First-principles data

## RbNbO3 (defect pyrochlore), zero applied stress
HSE06 on r²SCAN+rVV10 geometries results
remark: not checked against measurements; the perovskite cell is probably only metastable; the defect-pyrochlore cell's phonons weren't tested
E − E_perovskite: -79.9 meV per formula unit